First-principles data

Within PBE+D3(BJ)+SOC, hexagonal GaP (10-10) (13.4 Å thick film) is found to have an ionization potential of 5.26 eV. As measured, GaP (F-43m) has an ionisation energy of 6.05 eV.
LaCo2B2 (100) (I4/mmm) (3.6 Å thick film) was studied in DFT-PBEsol, where its density of states within about 0.2 eV of the Fermi level equals 0.492 states/eV per atom.
PtCuSn2 (11-20) (P-3m1) (4.1 Å thick film) was studied in DFT-PBEsol, where its work function equals 4.29 eV.
Within DFT-PBEsol, O3-type NaCrS2 is found to have a calculated widest gap near the Fermi level of 0.865 eV and a calculated gap between filled and empty levels of 0.865 eV.